Computed values

Task: estimate the r2SCAN result for the point defect N<sub>i</sub> in ferroelectric LiNbO<sub>3</sub> (remark: the spin is unsure; a lower state may be missing; this charge state isn't settled).
Answer: N site-projected magnetic moment inside the PAW augmentation sphere, defect charge +2 0.52 Bohr magnetons and N site-projected magnetic moment inside the PAW augmentation sphere, defect charge 0 0.42 Bohr magnetons

Q: What does r2SCAN give for the point defect N<sub>i</sub> in anatase (TiO<sub>2</sub>) (remark: the spin is unsure; a lower state may be missing; this charge state isn't settled)?
A: The N site-projected magnetic moment inside the PAW augmentation sphere, defect charge +2 is 0.52 Bohr magnetons.

Q: What does r2SCAN give for the point defect N<sub>F</sub> in rutile MgF<sub>2</sub> (remark: the spin is unsure)?
A: The N site-projected magnetic moment inside the PAW augmentation sphere, defect charge +3 is 0.63 Bohr magnetons, the N site-projected magnetic moment inside the PAW augmentation sphere, defect charge +1 is 0.63 Bohr magnetons, the N site-projected magnetic moment inside the PAW augmentation sphere, defect charge 0 is 1.20 Bohr magnetons and the N site-projected magnetic moment inside the PAW augmentation sphere, defect charge -1 is 0.56 Bohr magnetons.

Task: estimate the r2SCAN result for the point defect N<sub>O</sub> in baddeleyite (ZrO<sub>2</sub>) (Wyckoff position 4e, coordinated by 3 Zr and 1 O at an average distance of 2.21 Å) (remark: the spin is unsure).
Answer: N site-projected magnetic moment inside the PAW augmentation sphere, defect charge +2 0.50 Bohr magnetons and N site-projected magnetic moment inside the PAW augmentation sphere, defect charge 0 0.52 Bohr magnetons